Simulation summary

r²SCAN run on W (wolfram) (space group Im-3m), periodically ordered alloy containing 1 Hf_W per 16 W lattice sites, charge-neutral W15Hf cell with Pm-3m symmetry, uniaxial tensile loading along [100], all other stress components relaxed to zero finished: lateral strain ε_lat parallel to [010] at 15% axial extension = -4.2 %, lateral strain ε_lat parallel to [010] at 17.5% axial extension = -5.1 %, lateral strain ε_lat parallel to [010] at 20% axial extension = -6.0 %
r2SCAN+rVV10 run on RuAl(110) with 1.0 fluorine atoms per square nanometre on the terrace, etch step *RuF3 + *F → RuF4(g) (the Ru is an adatom, and takes F from the terrace), lateral cell area of 1.00 nm² (remark: not checked against measurements; a higher saddle may lie on the way; its electronic state is in doubt; r2SCAN+rVV10's magnetism here may be an artefact; the open-shell product is less sure) finished: highest overall barrier between any state and a later state, with the desorption step counted = 5.69 eV